formula, space group, system, theory, remark, result
(112̄0)-oriented WC-type ZrSe surface, "P6̄m2, no. 187", 5.3 Å film, DFT-HSE06, doubtful: it includes the strain energy of another functional's geometry, γ_surf 1.4 J m⁻²
(110)-oriented Co₂ZnAl₃ surface, "P4/mmm, no. 123", 4.0 Å film, DFT-HSE06, doubtful: it includes the strain energy of another functional's geometry, γ_surf 1.3 J m⁻²
La₂Pd₃ZnGe₄, "P4̄m2, no. 115", "neutral native Zn interstitial (Znᵢ), 30-atom cell", optB88-vdW, -, N(E) within ~0.4 eV of EF 0.384 states/eV per atom
K2PtSb2, Cmcm, "(100) surface, 13.8 Å film", r2SCAN+D3(BJ)-ATM, -, electron affinity χ 2.4 eV
(010)-oriented TiNb₂Mo₃ surface, "Amm2, no. 38", 9.1 Å film, DFT-HSE06, -, N(E) within ~0.2 eV of EF 0.804 states/eV per atom
WMoCuAl₅, "P4/mmm, no. 123", "neutral Al on the W site (Al(W)), 32-atom cell", DFT-PBEsol, -, N(E) within ~0.4 eV of EF 0.339 states/eV per atom
Mg6SeS2Te3, P31m, -, PET-MAD-S 1.6 (machine-learned potential), -, formation enthalpy -1.3 eV atom⁻¹
(100)-oriented Ti₄Nb₂CN₅ surface, "C2/m, no. 12", 9.1 Å film, r2SCAN+D3(BJ), -, calculated energy gap 0.0 eV
Au₈In, "I4/mmm, no. 139", -, PET-MAD-S 1.6 (machine-learned potential), -, Voigt–Reuss–Hill shear modulus 17.58 GPa; VRH Young's modulus 50.09 GPa; c11 137.0 GPa; c12 94.40 GPa; c13 100.5 GPa; c33 130.3 GPa
YSc2N3, P4/nmm, -, DFT-r2SCAN, -, hole effective mass (harmonic mean over directions) 0.361 m₀
PtAlO₄, "I4₁md, no. 109", "neutral Pt on the Al site (Pt(Al)), 24-atom cell", HSE03+SOC, -, N(E) within ~0.4 eV of EF 0.309 states/eV per atom
(101)-oriented Y₂ScAu₂ surface, "P4/mbm, no. 127", 11.8 Å film, BLYP, -, vacuum work function 2.3 eV
CaMg₂Au₂, "I4/mmm, no. 139", "In-on-Mg substitution (In(Mg)), 1 in 10", DFT-PBEsol, -, substitution energy 0.2 eV
Pb₂HgF₆, "Immm, no. 71", -, DFT-r2SCAN, doubtful, hole effective mass (harmonic mean over directions) 2.641 m₀
(112̄0)-oriented BaCuSb surface, "P6₃/mmc, no. 194", 6.8 Å film, N12-SX, -, IP 3.5 eV
CaYAgS₃, "C2/m, no. 12", "Bi-on-S substitution (Bi(S)) (next to 4 Ag and 2 Y), 1 in 18", PET-OMat-S+D3(BJ) (machine-learned potential), -, substitution energy 2.7 eV
CaHgBr₂, "R3̄m, no. 166", -, DFT-PBEsol, -, hole effective mass (harmonic mean over directions) 1.687 m₀; Voigt–Reuss–Hill shear modulus 4.49 GPa; VRH Young's modulus 11.33 GPa; c11 23.75 GPa; c12 5.64 GPa
Ta₄W₃, "I4/mmm, no. 139", "neutral W monovacancy (V(W)) (next to 8 Ta), 35-atom cell, W-rich", DFT-r2SCAN, -, defect formation energy 3.0 eV
Al₅P₂AsSb₂, "Imm2, no. 44", "neutral As on the Sb site (As(Sb)), 70-atom cell", DFT-PBEsol, -, calculated largest Eg near the Fermi energy 0.678 eV; calculated HOMO-LUMO gap 0.678 eV
TiCrC2, P63/mmc, "neutral C vacancy, 32-atom cell, from the pure elements", DFT-r2SCAN, -, defect formation energy 1.0 eV
SrPt2GaGe, P4/nmm, -, HISS, -, N(E) within ~0.4 eV of EF 0.450 states/eV per atom
(100)-oriented Rb₃AuSn₄ surface, "Pmmn, no. 59", 10.6 Å film, HISS, -, IP 3.3 eV
CsCl-type ruthenium aluminide, -, "vanadium-on-Ru substitution, 1 in 16", DFT-PBEsol, -, N(E) within ~0.4 eV of EF 0.664 states/eV per atom
(100)-oriented Sc₄GeS₃ surface, "I4/mmm, no. 139", 7.8 Å film, DFT-r2SCAN, -, mean NN distance 2.572 Å; slab thickness between the outermost nuclei 5.731 Å; smallest interatomic separation 2.481 Å
wurtzite zinc telluride, "P6₃mc, no. 186", "Bi-on-Zn substitution (Bi(Zn)), 1 in 18", DFT-r2SCAN, -, substitution energy 2.8 eV
(001)-oriented Nb₄Au surface, "C2/m, no. 12", 5.4 Å film, DFT-PBEsol, -, γ_surf 2.3 J m⁻²
(001)-oriented sodium superoxide surface, "Pa3̄, no. 205", 10.9 Å film, DFT-r2SCAN, -, mean NN distance 1.663 Å; slab thickness between the outermost nuclei 6.997 Å; smallest interatomic separation 1.348 Å
In₆PAs₄Sb, "P3m1, no. 156", "neutral As monovacancy (V(As)) (site 2 of 4), 36-atom cell, from the pure elements", GAM, doubtful: it includes the strain energy of another functional's geometry, defect formation energy 1.7 eV
(100)-oriented Ta₄Co₅ surface, "I4/mmm, no. 139", 16.0 Å film, SevenNet-0 (machine-learned potential), -, γ_surf 2.9 J m⁻²
(010)-oriented MgBe₂S₃ surface, "Cc, no. 9", 10.9 Å film, DFT-HSE06, -, electron affinity χ 2.4 eV
(001)-oriented Rh₂Cu₅ surface, "C2/c, no. 15", 10.0 Å film, r2SCAN+D3(BJ), -, γ_surf 2.7 J m⁻²
Cd₄SSe₃, "Amm2, no. 38", "neutral Se on the S site (Se(S)), 32-atom cell, from the pure elements", DFT (LDA), doubtful: it includes the strain energy of another functional's geometry, defect formation energy 0.1 eV